Simulation summary

Cu(110) surface carrying 22.3 adsorbed hydrogen atoms per nm², with no termination before adsorption, reaction H(g) → H(surface), periodic surface cell, 0.72 nm² in area; r²SCAN+rVV10 (remark: this method missed its lab check); mean reaction energy between zero coverage and this coverage: -2.45 eV
initially clean m-HfO2(001) with 11.4 HBr/nm² adsorbed (rearranged structure), reaction HBr(g) → HBr(surface, split or whole), periodic surface cell, 1.05 nm² in area; HSE06//r²SCAN+rVV10 (remark: not checked against measurements; a rebuilt layer, which a real surface needn't reach); mean reaction energy between zero coverage and this coverage: -0.97 eV; ΔEr averaged over the coverage interval starting at 8.5 nm⁻² and ending at this coverage: -0.53 eV
Si0.5Ge0.5(100)-(2×1), one H per dimer atom, with 1.6 H per nm² then replaced by F, reaction H(surface) + HF(g) → F(surface) + H2(g), periodic surface cell, 1.23 nm² in area; RPBE//r²SCAN+rVV10 (remark: r2SCAN+rVV10 missed its lab check on metals; one random arrangement of the alloy); mean reaction energy between zero coverage and this coverage: -0.86 eV; ΔEr averaged over the coverage interval starting at 0.8 nm⁻² and ending at this coverage: -0.87 eV
α-cristobalite SiO2(101) with 4.9 single silanols per nm², after replacing 1.2 OH per nm² by Cl, reaction OH(surface) + 1/2 Cl2(g) → Cl(surface) + 1/2 O2(g) + 1/2 H2(g), 1.63 nm² cell; RPBE//r²SCAN+rVV10 (remark: not checked against measurements); mean reaction energy between zero coverage and this coverage: 1.59 eV
Cl/Si(100), coverage 8.5 Cl nm⁻², adsorbed on the clean p(2×2) buckled-dimer reconstruction, reaction 1/2 Cl2(g) → Cl(surface), periodic surface cell, 1.18 nm² in area; r²SCAN+rVV10 (remark: this method missed its lab check on metals; a rebuilt layer, which a real surface needn't reach); mean reaction energy between zero coverage and this coverage: -2.47 eV; ΔEr averaged over the coverage interval starting at 6.8 nm⁻² and ending at this coverage: -0.96 eV
Pt(111) surface carrying 3.7 adsorbed chlorine atoms per nm², with no termination before adsorption, reaction HCl(g) → Cl(surface) + 1/2 H2(g), periodic surface cell, 0.80 nm² in area; RPBE//r²SCAN+rVV10 (remark: r2SCAN+rVV10 missed its lab check; r2SCAN+rVV10's magnetism here may be an artefact); mean reaction energy between zero coverage and this coverage: -0.01 eV
Al(111) surface carrying 7.3 adsorbed iodine atoms per nm², with no termination before adsorption, reaction I(g) → I(surface), periodic surface cell, 0.83 nm² in area; RPBE//r²SCAN+rVV10 (remark: r2SCAN+rVV10 missed its lab check; a rebuilt layer, which a real surface needn't reach); mean reaction energy between zero coverage and this coverage: -1.95 eV
Ni(111) surface carrying 6.4 adsorbed chlorine atoms per nm², with no termination before adsorption, reaction 1/2 Cl2(g) → Cl(surface), periodic surface cell, 0.62 nm² in area; r²SCAN+rVV10 (remark: this method missed its lab check); mean reaction energy between zero coverage and this coverage: -2.56 eV; ΔEr averaged over the coverage interval starting at 4.8 nm⁻² and ending at this coverage: -2.50 eV